Crystal	Space group	System	Method	Remark	Result
thortveitite-type Ge2O7Sc2	-	hydrogen interstitial defect	HSE06	The perfect crystal gains by a distortion that a defect or a carrier set off in another calculation, so it is probably unstable at 0 K, and these numbers are for the undistorted form	transition level above valence band (+1/-1) 4.47 eV; transition level below conduction band (+1/-1) 1.87 eV
zircon O4ScV	-	vanadium vacancy defect	HSE06	further charges may be stable	transition level above valence band (+3/+2) 0.90 eV; transition level below conduction band (+3/+2) 3.35 eV; transition level above valence band (+2/+1) 1.65 eV; transition level below conduction band (+2/+1) 2.60 eV; transition level above valence band (+1/-1) 2.72 eV; transition level below conduction band (+1/-1) 1.53 eV
orthorhombic AsCdPSn	I2_12_12_1	tin vacancy defect	r2SCAN+rVV10 with HSE06 band edges	-	transition level above valence band (+2/0) 0.00 eV; transition level below conduction band (+2/0) 0.74 eV
BaBi2B4O10	P21/c	Ba vacancy	HSE06	-	transition level above valence band (+2/-2) 0.79 eV; transition level below conduction band (+2/-2) 3.91 eV
baddeleyite-type HfO2	-	manganese interstitial defect	r2SCAN with HSE06 band edges	further charges may be stable	transition level above valence band (+1/-1) 4.67 eV; transition level below conduction band (+1/-1) 1.02 eV; transition level above valence band (-1/-2) 5.33 eV; transition level below conduction band (-1/-2) 0.36 eV
BaTe2O6	Cmcm	Ba vacancy	HSE06	further charges may be stable	transition level above valence band (+2/0) 0.67 eV; transition level below conduction band (+2/0) 2.66 eV; transition level above valence band (0/-2) 0.98 eV; transition level below conduction band (0/-2) 2.35 eV
TlRe3Se4Cl2	P-1	interstitial H	HSE06	-	transition level above valence band (+1/-1) 1.41 eV; transition level below conduction band (+1/-1) 0.78 eV
triclinic FO3TaZn	P-1	oxygen vacancy defect, site 2i at 0.24 0.31 0.5	DD-RSH-CAM	further charges may be stable	transition level above valence band (+2/+1) 5.51 eV; transition level below conduction band (+2/+1) 2.41 eV; transition level above valence band (+1/0) 5.62 eV; transition level below conduction band (+1/0) 2.30 eV; transition level above valence band (0/-1) 5.94 eV; transition level below conduction band (0/-1) 1.97 eV
rhombohedral B6HfO18Sr7	R-3	nickel replacing hafnium	r2SCAN with HSE06 band edges	further charges may be stable	transition level above valence band (0/-1) 1.83 eV; transition level below conduction band (0/-1) 4.29 eV; transition level above valence band (-1/-2) 2.19 eV; transition level below conduction band (-1/-2) 3.93 eV; transition level above valence band (-2/-3) 5.50 eV; transition level below conduction band (-2/-3) 0.63 eV
monoclinic P3ScSr3	P2_1/c	strontium vacancy defect, site 4e at 0.31 0.74 0.79	HSE06	further charges may be stable	transition level above valence band (+3/+2) 0.33 eV; transition level below conduction band (+3/+2) 2.02 eV; transition level above valence band (+2/-2) 0.75 eV; transition level below conduction band (+2/-2) 1.60 eV
orthorhombic HgS2Zn	Pmn2_1	mercury vacancy defect	r2SCAN with HSE06 band edges	further charges may be stable	transition level above valence band (+2/0) 0.53 eV; transition level below conduction band (+2/0) 0.96 eV; transition level above valence band (0/-2) 0.63 eV; transition level below conduction band (0/-2) 0.87 eV
monoclinic O8Pb2Ti3	C2/m	oxygen vacancy defect, site 8j at 0.09 0.23 0.89	DD-RSH-CAM	further charges may be stable	transition level above valence band (+2/+1) 2.57 eV; transition level below conduction band (+2/+1) 1.10 eV; transition level above valence band (+1/0) 3.33 eV; transition level below conduction band (+1/0) 0.34 eV
tetragonal AgGaSe4Si	I-4	gallium-on-silver antisite defect	r2SCAN+rVV10 with HSE06 band edges	further charges may be stable	transition level above valence band (+2/+1) 1.29 eV; transition level below conduction band (+2/+1) 1.35 eV; transition level above valence band (+1/0) 1.44 eV; transition level below conduction band (+1/0) 1.20 eV
Hg2BeTe3	Cmc21	Co on Hg's site	r2SCAN+rVV10 with HSE06 band edges	-	transition level above valence band (0/-1) 0.90 eV; transition level below conduction band (0/-1) 0.32 eV
skippenite (Bi2Se2Te)	R-3m	tellurium vacancy defect	HSE06	-	transition level above valence band (+2/0) 0.85 eV; transition level below conduction band (+2/0) 0.34 eV
cubic AlGa3P4	P-43m	carbon replacing phosphorus	HSE06	-	transition level above valence band (0/-1) 0.08 eV; transition level below conduction band (0/-1) 2.22 eV